formula, system, functional, remark, net Bader charge of the adsorbate [e], work function change upon adsorption [eV]
"GaMe3 adsorbed on Ru(0001), with a quarter layer of O in hcp hollows (2×2)", "non-dissociative adsorption, θ = 0.99 nm⁻²", r2SCAN+rVV10, "at best metastable, as a reacted form is lower in r2SCAN+rVV10", 0.08, -0.19